When conduction-band electrons in monoclinic CdCu$_{2}$GeSeS$_{3}$ in Cm is calculated with r2SCAN + spin-orbit coupling (remark: The undoped crystal's own electrons and holes change the coefficient by 10 μV/K or more up to 10¹⁸ per cm³ at 900 K, and the second set's often at heavier doping and lower temperature too. Those values hang on the gap, and on giving electrons and holes the same relaxation time. r2SCAN usually makes a gap too narrow. HSE06 gives these bands a gap of 1.40 eV), the Seebeck coefficient at 300 K (doping 1e+18 per cm³) is -231 μV/K, the Seebeck coefficient at 300 K (doping 1e+19 per cm³) is -84 μV/K and the Seebeck coefficient at 300 K (doping 1e+20 per cm³) is -29 μV/K. When Rb<sub>2</sub>Ga<sub>2</sub>P<sub>2</sub>S<sub>9</sub> in Pmn2<sub>1</sub> is calculated with r2SCAN and r2SCAN+rVV10, the highest polar longitudinal frequency is 659 cm-1. When electrons in AuInS<sub>2</sub> in P6<sub>3</sub>/mmc is calculated with HSE06 + spin-orbit coupling, the highest power factor over relaxation time (300 K) is 6.4 ×10¹⁰ W/(m K² s), the highest power factor over relaxation time (600 K) is 21 ×10¹⁰ W/(m K² s) and the highest power factor over relaxation time (900 K) is 42 ×10¹⁰ W/(m K² s). We ran r2SCAN meta-GGA on BaNd<sub>2</sub>PdO<sub>5</sub> in P4/mbm (600 K) and found that its lattice thermal conductivity (a) is 1.7 W/(m K), its lattice thermal conductivity (b) is 1.7 W/(m K) and its lattice thermal conductivity (c) is 1.8 W/(m K). When MnAs2O7 in P21 is calculated with r2SCAN+U, the net moment is 0.00 μB per atom. We ran r2SCAN meta-GGA on BaGdO<sub>2</sub> in R-3m and found that its mean on site force constant (Ba) is 94 N/m, its mean on site force constant (Gd) is 169 N/m and its mean on site force constant (O) is 97 N/m. We ran r2SCAN meta-GGA on LaCu2O4 in C2/c and found that its mean on site force constant (La) is 179 N/m, its mean on site force constant (Cu) is 297 N/m and its mean on site force constant (O) is 178 N/m. We ran r2SCAN+U on grattarolaite (Fe<sub>3</sub>O<sub>3</sub>(PO<sub>4</sub>)) in R3m and found that its rms displacement along one axis at 298 K (Fe) is 0.073 Å, its rms displacement along one axis at 298 K (P) is 0.075 Å and its rms displacement along one axis at 298 K (O) is 0.102 Å. When Cd4Se3S in Pmn21 is calculated with r2SCAN and r2SCAN+rVV10 (remark: signs depend on the cell's orientation), the ions' part of the Pockels coefficient (r33) is 1.09 pm/V, the ions' part of the Pockels coefficient (r23) is -0.55 pm/V, the ions' part of the Pockels coefficient (r13) is -0.53 pm/V, the ions' part of the Pockels coefficient (r51) is -0.50 pm/V and the ions' part of the Pockels coefficient (r42) is -0.49 pm/V. When Pt<sub>2</sub>AlCrO<sub>8</sub> in Immm is calculated with r2SCAN meta-GGA (remark: without LO-TO splitting), the top optical phonon is 774 cm⁻¹. When HfTa(AsO4)3 in R3c is calculated with r2SCAN meta-GGA (remark: has imaginary modes), the most imaginary phonon frequency is -22 cm-1 and the highest phonon frequency is 1068 cm-1. We ran r2SCAN+rVV10 on SrGa<sub>2</sub>Te<sub>2</sub>Se<sub>2</sub> in Cccm and found that its mean on site force constant (Sr) is 51 N/m, its mean on site force constant (Ga) is 141 N/m, its mean on site force constant (Te) is 106 N/m and its mean on site force constant (Se) is 105 N/m.